DFT results

bare α-Al2O3(0001), surface Al atom (bonded to 3 O, and to C of the adsorbate; 0.3 Å above the adsorbate-free surface's top heavy atom) beside intact adsorbed benzene, coverage 0.73 per nm² by r²SCAN+rVV10 -> bond length d(Al-O) 1.71 Å, Al–C(ads) bond length 2.28 Å